Relaxed structures from a DFT study of randomly placed Hf atoms on Ru sites in Ru (P63/mmc); 3.1 per 100 lattice sites

They can include metastable forms, forms that only their symmetry keeps from distorting, and reference structures, such as a clean host or a free molecule. Many lattices were held, and may come from another functional. Learned potentials proposed many of the starting structures, and made any amorphous part.

A periodic cell (6 Hf and 186 Ru atoms), relaxed in PBEsol with the lattice free:
192
Lattice="5.39 -9.3405 -8.5337 10.7806 0.0019 8.532 -5.3908 -9.3382 8.5306" pbc="T T T"
Ru 5.343 -10.901 -5.386
Ru 6.742 -8.523 -5.397
Ru 4.045 -8.563 -5.343
Hf 6.731 -10.172 -3.281
Ru 5.349 -7.74 -3.256
Ru 2.69 -12.453 -3.206
Ru 5.358 -12.514 -3.189
Ru 3.987 -10.108 -3.196
Ru 2.704 -7.778 -3.232
Ru 8.123 -7.731 -3.242
Ru 4.032 -5.439 -3.223
Ru 9.466 -10.074 -3.134
Ru 2.692 -15.555 -1.076
Ru 1.344 -13.236 -1.068
Ru 6.733 -13.217 -1.066
Ru 2.692 -10.911 -1.064
Ru 10.788 -10.896 -1.063
Ru 1.373 -8.577 -1.123
Ru 3.997 -8.58 -1.08
Ru 2.716 -6.275 -1.069
Ru 5.364 -6.175 -1.081
Ru 8.121 -6.165 -1.07
Hf 1.339 -3.894 -1.071
Ru 4.079 -3.902 -1.1
Ru 4.039 -13.24 -1.048
Ru 5.345 -10.942 -1.012
Ru 8.125 -10.942 -0.994
Ru 9.489 -8.561 -1.047
Hf 6.746 -8.51 -0.971
Ru 12.128 -8.528 -1.038
Ru -0.011 -17.11 1.042
Ru 2.708 -17.11 1.035
Ru 6.751 -5.476 1.029
Ru 5.394 -3.13 0.998
Ru 1.348 -14.786 1.062
Ru 4.043 -14.79 1.064
Ru 6.739 -14.789 1.072
Ru 0.007 -12.452 1.056
Ru 2.698 -12.46 1.07
Ru 5.39 -12.471 1.095
Ru 8.086 -12.472 1.1
Ru 10.761 -12.447 1.094
Ru 1.366 -10.171 1.068
Ru 6.738 -10.162 1.131
Ru 4.047 -10.118 1.077
Ru 9.435 -10.108 1.08
Ru 12.118 -10.112 1.084
Ru 14.817 -10.09 1.066
Hf -0.004 -7.791 1.072
Ru 2.738 -7.787 1.085
Ru 5.352 -7.772 1.138
Ru 8.125 -7.763 1.137
Ru 10.784 -7.786 1.079
Ru 13.481 -7.768 1.062
Ru 1.388 -5.437 1.138
Ru 4.027 -5.448 1.058
Ru 9.437 -5.45 1.053
Ru -0.028 -3.11 1.115
Ru 2.727 -3.103 1.099
Ru 1.341 -0.778 1.064
Ru 6.746 -3.971 3.12
Ru 9.452 -3.905 3.122
Ru 2.684 -1.571 3.142
Ru 4.027 -17.862 3.19
Ru 5.39 -15.555 3.196
Ru 8.092 -15.558 3.202
Ru -0.004 -15.545 3.166
Ru 2.693 -15.547 3.169
Ru -1.338 -13.228 3.169
Ru 1.353 -13.232 3.19
Ru 4.043 -13.23 3.199
Ru 6.739 -13.227 3.199
Ru 9.43 -13.238 3.212
Ru 12.122 -13.231 3.211
Ru 0 -10.887 3.198
Ru 2.696 -10.902 3.206
Ru 5.378 -10.905 3.222
Ru 8.1 -10.904 3.223
Ru 10.778 -10.896 3.196
Ru 13.468 -10.892 3.197
Ru -1.378 -8.575 3.248
Ru 4.035 -8.587 3.229
Ru 6.738 -8.571 3.194
Ru 9.445 -8.576 3.222
Ru 12.131 -8.565 3.2
Ru 2.698 -6.245 3.222
Ru 5.397 -6.224 3.214
Ru 8.085 -6.211 3.23
Ru 10.779 -6.236 3.17
Ru 13.485 -6.223 3.175
Ru -1.37 -3.902 3.22
Ru 1.348 -3.878 3.2
Ru 4.021 -3.94 3.21
Hf 5.425 -1.571 3.217
Ru 1.37 -8.578 3.255
Ru -0.012 -6.204 3.274
Ru 12.127 -5.473 5.249
Ru 5.39 -17.119 5.313
Ru 8.093 -17.102 5.333
Ru 1.347 -14.798 5.317
Ru 4.045 -14.773 5.315
Ru 6.746 -14.776 5.331
Ru 9.438 -14.774 5.333
Ru 12.126 -14.79 5.334
Ru 5.391 -12.453 5.331
Ru 8.085 -12.458 5.336
Ru 10.772 -12.452 5.338
Ru -2.668 -12.435 5.27
Ru 0.004 -12.445 5.305
Ru 2.702 -12.449 5.336
Ru -1.34 -10.124 5.329
Ru 1.343 -10.129 5.343
Ru 4.051 -10.12 5.329
Ru 6.733 -10.128 5.329
Ru 9.435 -10.139 5.323
Ru 12.118 -10.137 5.323
Ru -2.702 -7.762 5.339
Ru -0.003 -7.788 5.323
Ru 5.381 -7.785 5.339
Ru 8.079 -7.786 5.317
Ru 10.778 -7.786 5.34
Ru -1.371 -5.45 5.349
Ru 4.042 -5.457 5.342
Ru 6.723 -5.502 5.344
Ru 9.444 -5.481 5.32
Ru 2.721 -3.171 5.336
Hf 8.052 -3.093 5.304
Ru 10.808 -3.078 5.258
Ru 2.699 -7.792 5.355
Ru 1.352 -5.449 5.363
Ru 5.325 -3.143 5.418
Ru 6.737 -0.696 5.407
Ru 1.36 -13.228 7.434
Ru -2.688 -10.853 7.44
Ru 2.714 -10.896 7.445
Ru 6.724 -8.565 7.449
Ru 9.405 -8.585 7.41
Ru -1.341 -8.549 7.448
Ru 1.346 -8.542 7.447
Ru 10.734 -6.242 7.415
Ru 9.431 -17.889 7.47
Ru 5.393 -15.556 7.452
Ru 8.095 -15.554 7.456
Ru 10.781 -15.548 7.457
Ru 4.046 -13.221 7.456
Ru 6.742 -13.227 7.467
Ru 9.432 -13.227 7.458
Ru -0.001 -10.892 7.467
Ru 5.396 -10.896 7.465
Ru 8.087 -10.897 7.455
Ru 10.77 -10.894 7.467
Ru -4.047 -8.554 7.466
Ru 4.041 -8.562 7.466
Ru -0.006 -6.232 7.473
Ru 2.696 -6.23 7.475
Ru 5.381 -6.237 7.486
Ru 8.09 -6.226 7.469
Ru 4.025 -3.908 7.516
Ru 6.716 -3.915 7.541
Ru 9.383 -3.913 7.508
Ru 8.098 -1.526 7.529
Ru 10.75 -1.505 7.455
Ru -1.356 -10.095 9.534
Ru 1.367 -10.093 9.529
Ru 6.744 -14.783 9.584
Ru 9.426 -14.783 9.586
Ru 2.691 -12.447 9.6
Ru 5.401 -12.441 9.571
Ru 8.083 -12.448 9.587
Ru 9.414 -10.165 9.587
Ru 4.058 -10.107 9.56
Ru 6.745 -10.114 9.601
Ru 0.003 -7.783 9.59
Ru 2.701 -7.772 9.59
Ru 5.387 -7.785 9.6
Ru 8.031 -7.776 9.596
Ru 4.041 -5.452 9.613
Ru 6.737 -5.459 9.627
Ru 9.396 -5.416 9.611
Ru 8.078 -3.102 9.595
Ru 2.766 -10.859 11.648
Ru 6.75 -13.231 11.721
Ru 5.393 -10.877 11.711
Ru 8.08 -10.889 11.708
Ru 6.738 -8.554 11.734
Ru 1.37 -8.502 11.719
Ru 4.041 -8.547 11.718
Ru 5.393 -6.217 11.741
Ru 8.087 -6.231 11.722
Ru 4.076 -10.068 13.847
Ru 6.737 -10.117 13.869
Ru 5.384 -7.769 13.859

A periodic cell (6 Hf and 186 Ru atoms), relaxed in PBEsol with the lattice free:
192
Lattice="-8.0871 9.3363 -4.2657 -2.6962 4.6665 12.7946 10.7868 9.339 -0.0018" pbc="T T T"
Ru -6.738 8.55 -3.201
Ru -5.391 10.887 -3.195
Ru -2.691 10.884 -3.202
Ru -4.016 13.152 -3.198
Ru -1.355 13.231 -3.197
Ru 0.006 15.53 -3.207
Ru 2.694 15.574 -3.203
Ru 1.368 17.908 -3.217
Ru -1.355 5.445 -1.077
Ru 1.301 5.395 -1.102
Ru -4.04 5.456 -1.1
Ru -5.386 7.778 -1.057
Ru -2.695 7.786 -1.089
Ru -0.074 7.765 -1.069
Hf 2.62 7.807 -1.077
Ru -6.731 10.123 -1.083
Ru -4.052 10.126 -1.084
Ru -1.345 10.11 -1.07
Ru 6.751 10.114 -1.086
Ru 1.325 10.189 -1.072
Ru 4.048 10.172 -1.056
Ru -5.394 12.446 -1.066
Ru -2.689 12.442 -1.055
Ru 2.687 12.446 -1.079
Ru 8.104 12.445 -1.104
Ru -0.011 12.456 -1.071
Ru 5.405 12.463 -1.055
Ru -1.338 14.782 -1.05
Ru 1.357 14.787 -1.078
Ru 4.04 14.806 -1.104
Ru 0.036 17.092 -1.129
Ru 2.701 17.113 -1.094
Ru -6.765 8.564 1.004
Ru -4.028 8.576 1.009
Ru 5.397 10.878 1.005
Ru 8.101 10.897 1.047
Ru 4.019 13.247 0.995
Ru 6.775 13.242 0.998
Ru 5.404 15.521 1.014
Ru -0.009 1.55 1.063
Ru 1.327 3.823 1.072
Ru -1.338 3.889 1.059
Ru -2.704 6.23 1.058
Ru -0.051 6.24 1.058
Ru 5.452 6.215 1.051
Ru -1.35 8.561 1.07
Ru 1.297 8.605 1.116
Ru 4.074 8.595 1.084
Ru 6.753 8.556 1.087
Ru -8.092 10.892 1.059
Ru -5.388 10.886 1.074
Ru -2.701 10.889 1.056
Ru -0.004 10.904 1.07
Ru 2.696 10.883 1.07
Ru -6.734 13.206 1.093
Ru -4.053 13.2 1.094
Ru -1.349 13.232 1.067
Ru 1.344 13.233 1.063
Ru -2.704 15.519 1.087
Ru 0.022 15.513 1.064
Ru 2.698 15.576 1.052
Hf -1.349 17.895 1.066
Ru 1.391 17.908 1.051
Hf 2.7 6.144 1.184
Ru 6.788 10.103 3.132
Ru 0.004 3.105 3.212
Ru -3.98 5.457 3.203
Ru -1.342 5.454 3.207
Hf -5.389 7.789 3.197
Ru -2.643 7.774 3.203
Ru 0.001 7.768 3.211
Ru 5.366 7.755 3.156
Ru -1.356 10.111 3.193
Ru 1.35 10.137 3.22
Ru 4.022 10.083 3.23
Ru 9.43 10.113 3.198
Ru -6.757 10.168 3.2
Ru -4.027 10.167 3.199
Ru -8.093 12.448 3.211
Ru -5.397 12.443 3.201
Ru -2.686 12.445 3.201
Ru 2.649 12.44 3.19
Ru 8.149 12.44 3.182
Ru -0.006 12.465 3.205
Hf 5.403 12.457 3.19
Ru -4.043 14.781 3.21
Ru -1.359 14.789 3.197
Ru 1.35 14.784 3.203
Ru 3.987 14.798 3.188
Ru 0.025 17.121 3.248
Ru 2.652 17.121 3.201
Ru 1.349 19.449 3.188
Ru 1.313 5.417 3.276
Ru 4.079 5.405 3.273
Ru 2.692 7.81 3.257
Ru -2.716 17.094 3.257
Ru -1.349 3.895 5.35
Ru -2.696 6.238 5.335
Ru 2.69 6.215 5.334
Ru -1.343 8.554 5.337
Ru -8.092 10.898 5.337
Ru -5.391 10.886 5.327
Ru -2.695 10.893 5.335
Ru -0.006 10.887 5.316
Ru 2.698 10.875 5.307
Ru 8.119 10.938 5.326
Ru -9.433 13.233 5.344
Ru -6.739 13.224 5.331
Ru -4.053 13.222 5.329
Ru -1.36 13.242 5.31
Ru 1.343 13.226 5.342
Ru -5.391 15.546 5.323
Ru -0.023 15.561 5.322
Ru 2.721 15.581 5.305
Ru -1.349 17.894 5.322
Ru 1.351 17.915 5.346
Ru 0.024 20.235 5.343
Ru -0.017 6.229 5.362
Ru -4.015 8.578 5.388
Ru 1.335 8.555 5.354
Ru 4.003 8.556 5.36
Ru 5.356 10.91 5.395
Ru 6.78 13.244 5.392
Ru 4.032 13.265 5.374
Ru 5.395 15.534 5.38
Ru -2.698 15.55 5.352
Ru -4.045 17.892 5.355
Ru 4.025 17.917 5.378
Ru -5.39 7.781 7.444
Ru -1.36 10.109 7.439
Ru -2.711 12.44 7.434
Ru -0.036 12.426 7.402
Ru 2.73 12.411 7.406
Ru 5.401 12.462 7.45
Ru -1.337 14.791 7.444
Ru 1.357 14.839 7.384
Ru 0.001 17.121 7.447
Ru -1.348 5.45 7.475
Ru 1.343 5.446 7.473
Ru -2.691 7.772 7.481
Ru -0.001 7.773 7.472
Ru 2.693 7.772 7.471
Ru -6.732 10.136 7.469
Ru -4.048 10.128 7.475
Ru 1.355 10.12 7.454
Ru 4.05 10.102 7.477
Ru 6.748 10.146 7.537
Ru -5.401 12.447 7.453
Ru 8.109 12.449 7.492
Ru -8.085 12.453 7.474
Ru -6.734 14.774 7.463
Ru -4.047 14.778 7.46
Ru 4.032 14.798 7.488
Ru 6.761 14.795 7.496
Ru -5.39 17.099 7.456
Ru -2.688 17.114 7.462
Ru 2.699 17.127 7.476
Ru -1.33 19.455 7.46
Ru 1.35 19.46 7.456
Ru 0.015 21.789 7.46
Ru -0.007 10.83 9.545
Ru -1.414 13.255 9.535
Hf 1.411 13.264 9.473
Ru -2.687 6.224 9.597
Ru 0 6.215 9.608
Ru -1.349 8.542 9.58
Ru 1.346 8.54 9.583
Ru -4.04 8.559 9.59
Ru 2.716 10.839 9.583
Ru -8.086 10.899 9.592
Ru -5.399 10.896 9.587
Ru -2.686 10.901 9.588
Ru 5.382 10.899 9.612
Ru -6.742 13.221 9.592
Ru -4.052 13.227 9.576
Ru 4.117 13.231 9.61
Ru 6.751 13.225 9.602
Ru -2.698 15.56 9.582
Ru -0.039 15.604 9.599
Ru 2.738 15.624 9.586
Ru 5.399 15.564 9.592
Ru -1.337 17.899 9.579
Ru 1.344 17.898 9.594
Ru 4.051 17.911 9.582
Ru -1.349 5.442 11.733
Ru -2.696 7.764 11.721
Ru 0.003 7.785 11.73
Ru 1.397 10.071 11.682
Ru 4.057 10.109 11.732
Ru 5.411 12.445 11.73
Ru 6.75 14.785 11.737
Ru 2.754 12.423 11.77

A periodic cell (6 Hf and 186 Ru atoms), relaxed in PBEsol with the lattice free:
192
Lattice="1.3524 -2.338 12.7893 -12.1371 -7.0037 -0.0018 6.7392 -11.6675 -4.2565" pbc="T T T"
Ru 2.67 -12.428 -3.263
Ru -5.39 -17.104 -3.234
Ru -2.693 -17.102 -3.185
Ru -4.04 -14.772 -3.182
Ru -1.373 -14.771 -3.209
Ru 1.349 -14.774 -3.18
Ru 5.414 -12.453 -3.238
Ru -0.028 -12.443 -3.238
Ru 4.032 -10.105 -3.164
Ru -4.039 -17.892 -1.071
Ru -5.398 -15.551 -1.062
Ru -0.035 -15.577 -1.121
Ru -2.709 -15.547 -1.073
Ru -6.748 -13.218 -1.072
Ru -4.05 -13.221 -1.063
Ru -1.351 -13.222 -1.059
Ru 1.273 -13.192 -1.136
Ru -8.086 -10.895 -1.061
Ru -5.404 -10.895 -1.084
Ru -2.708 -10.876 -1.077
Ru -0.02 -10.887 -1.08
Ru 2.628 -10.846 -1.142
Ru 5.451 -10.849 -1.122
Ru -6.758 -8.565 -1.093
Ru -4.079 -8.58 -1.121
Ru -1.316 -8.568 -1.134
Ru 1.358 -8.55 -1.067
Ru 4.051 -8.524 -1.117
Ru -2.692 -6.175 -1.132
Ru 0.003 -6.224 -1.072
Ru 2.695 -6.208 -1.071
Ru 1.353 -3.883 -1.065
Hf 4.016 -13.209 -1.032
Ru -5.354 -17.096 1.045
Ru -4.07 -10.173 1.026
Ru -5.461 -7.77 1.018
Hf -2.657 -7.754 0.972
Ru -6.745 -5.457 1.038
Ru -4.091 -5.427 1.029
Ru -1.3 -5.395 1.048
Ru -2.688 -3.137 0.997
Ru -2.685 -17.116 1.056
Ru -4.052 -14.785 1.074
Ru -1.398 -14.778 1.067
Hf 1.37 -14.772 1.058
Ru -6.719 -14.749 1.067
Ru -8.092 -12.455 1.065
Ru -5.413 -12.452 1.063
Ru 5.449 -12.486 1.13
Ru -2.705 -12.449 1.061
Ru -0.044 -12.406 1.069
Ru 2.67 -12.44 1.15
Ru -1.347 -10.163 1.08
Ru -9.439 -10.111 1.06
Ru -6.738 -10.105 1.065
Ru 1.284 -10.096 1.071
Hf 4.037 -10.147 1.067
Ru -10.785 -7.798 1.078
Ru -8.102 -7.788 1.051
Ru 0.06 -7.759 1.065
Ru 2.675 -7.736 1.062
Ru 1.354 -5.444 1.069
Ru 0.002 -3.098 1.058
Ru -4.051 -3.952 3.134
Ru -4.038 -17.865 3.159
Ru -1.353 -17.901 3.223
Ru -5.409 -15.565 3.194
Ru -2.699 -15.562 3.198
Ru 6.739 -13.257 3.181
Ru -6.745 -13.233 3.209
Ru -4.047 -13.229 3.203
Ru -1.347 -13.232 3.204
Ru 4.042 -13.222 3.176
Ru -8.084 -10.9 3.192
Ru -5.43 -10.943 3.198
Ru -2.667 -10.934 3.198
Ru -0.007 -10.893 3.227
Ru -9.442 -8.559 3.199
Ru -6.805 -8.572 3.192
Ru -1.285 -8.582 3.245
Ru 1.369 -8.552 3.212
Ru -8.081 -6.233 3.191
Ru -5.413 -6.165 3.194
Ru -2.671 -6.175 3.239
Ru -0.007 -6.234 3.194
Ru 2.705 -6.227 3.208
Ru -1.302 -3.927 3.202
Ru 1.361 -3.886 3.202
Ru 0.055 -1.564 3.191
Ru -0.032 -15.576 3.256
Ru 2.715 -15.578 3.264
Ru 1.332 -13.21 3.282
Ru 2.672 -10.898 3.288
Ru 5.428 -10.906 3.271
Hf -4.091 -8.585 3.293
Ru 4.053 -8.525 3.256
Hf -4.041 -19.449 5.337
Ru -2.666 -17.072 5.343
Ru -6.732 -14.78 5.35
Ru -4.053 -14.788 5.335
Ru 1.336 -14.787 5.319
Ru 4.056 -14.777 5.346
Ru -8.09 -12.459 5.33
Ru -5.401 -12.454 5.342
Ru -2.697 -12.451 5.337
Ru -9.433 -10.134 5.313
Ru -6.736 -10.123 5.326
Ru 4.048 -10.113 5.324
Ru -8.086 -7.78 5.329
Ru -6.768 -5.492 5.34
Ru -4.034 -5.512 5.35
Ru 1.357 -5.452 5.332
Ru 0.017 -3.123 5.305
Ru -5.418 -17.068 5.351
Ru -0.007 -17.128 5.354
Ru -1.364 -14.776 5.351
Ru 2.696 -12.461 5.358
Ru 5.337 -12.453 5.361
Ru -0.022 -12.45 5.358
Ru -4.048 -10.171 5.394
Ru -1.368 -10.121 5.355
Ru 1.33 -10.1 5.359
Ru -10.783 -7.79 5.354
Ru -5.438 -7.77 5.398
Ru -2.653 -7.772 5.386
Ru 0.027 -7.783 5.354
Ru 2.693 -7.776 5.351
Ru -1.327 -5.458 5.355
Ru -2.618 -3.154 5.4
Ru 2.685 -15.562 7.446
Ru 4.039 -13.212 7.444
Ru -9.408 -8.59 7.415
Ru -4.042 -17.857 7.521
Ru -1.359 -17.901 7.466
Ru -5.396 -15.551 7.468
Ru -2.697 -15.553 7.477
Ru -0.007 -15.563 7.465
Ru -6.74 -13.228 7.469
Ru -4.047 -13.232 7.461
Ru -1.348 -13.226 7.463
Ru 1.341 -13.229 7.456
Ru 6.714 -13.228 7.51
Ru -8.082 -10.903 7.453
Ru -5.409 -10.905 7.477
Ru -2.682 -10.9 7.489
Ru -0.001 -10.891 7.473
Ru 2.703 -10.888 7.465
Ru 5.403 -10.896 7.468
Ru -6.742 -8.576 7.472
Ru -4.035 -8.563 7.454
Ru -1.327 -8.571 7.479
Ru 1.365 -8.558 7.465
Ru 4.051 -8.55 7.462
Ru -5.39 -6.206 7.477
Ru -2.697 -6.222 7.48
Ru 0.013 -6.226 7.452
Ru 2.705 -6.226 7.469
Ru -1.327 -3.907 7.5
Ru 1.365 -3.892 7.462
Ru -5.397 -17.11 9.597
Ru -6.746 -14.78 9.599
Ru -4.049 -14.789 9.591
Ru -1.355 -14.783 9.601
Ru -8.078 -12.456 9.593
Ru -5.392 -12.465 9.6
Ru -2.699 -12.469 9.579
Ru -0.013 -12.463 9.573
Ru 2.672 -12.435 9.567
Ru -9.414 -10.172 9.589
Ru -6.751 -10.119 9.585
Ru -4.053 -10.115 9.573
Ru -1.353 -10.116 9.599
Ru 1.36 -10.098 9.579
Ru 4.039 -10.107 9.565
Ru -8.037 -7.78 9.595
Ru -5.388 -7.787 9.588
Ru -2.711 -7.785 9.564
Ru 0.023 -7.781 9.575
Ru 2.698 -7.788 9.596
Ru -4.049 -5.467 9.617
Ru -1.351 -5.457 9.597
Ru 1.356 -5.447 9.593
Ru -0.012 -3.171 9.591
Ru -8.087 -10.903 11.721
Ru -6.734 -8.566 11.726
Ru -4.03 -8.56 11.706
Ru -5.391 -6.223 11.722
Ru -2.711 -6.231 11.708
Ru 0.028 -6.22 11.694
Ru -1.342 -3.894 11.746
Ru 1.371 -3.887 11.701
Ru -9.399 -8.583 11.77
